Simulation summary

TaCu$_{2}$ [I4/mmm, tetragonal]; BEEF-vdW; basal-plane resistivity scaling figure of merit (ρ$_{0λ}$): 5.266 10⁻¹⁶ Ω m²; ρ$_{0}$ × λ (∥ c): 8.199 10⁻¹⁶ Ω m²
Rb4SSe [R-3m]; LDA (remark: doubtful: it includes the strain energy of another functional's geometry); E$_{form}$: -1.12 eV/atom
MnSnAl [P4$_{2}$/mmc, tetragonal]; SevenNet-l3i5 (machine-learned potential); E$_{form}$: -0.09 eV/atom
In3Se2 [C2/m]; LDA; V/N: 25.2 Å3/atom